First-principles data

Al(001) on B-ended TaB2(0001) (aluminium diboride structure) was studied in r²SCAN+rVV10, where its ideal work of separation equals 2.43 J m⁻², its work of adhesion (capped at twice the metal surface energy) equals 2.39 J m⁻², its contact angle equals 0 degrees and its separation between the metal and substrate slabs equals 2.01 Å.
Within r²SCAN+rVV10, Pbca HfO2(010) on R-3c InBO3(10-11) is found to have an ideal work of separation of 2.04 J m⁻², a shortest interatomic distance across the interface of 2.01 Å and an interface dipole of 0.45 eV.